1. hexagonal MnGa₂PbO₆ [P6̄m2, hexagonal]: SevenNet-0 (machine-learned potential) average volume per atom 12.6 Å³/atom
2. B1 silver monobromide, under biaxial strain of +1% in the (111) plane: PET-MAD-S 1.6+D3(BJ) (machine-learned potential) E(ε) − E(0) 0.445 meV/atom, average in-plane stress (σxx + σyy)/2 (tensile > 0) 0.247 GPa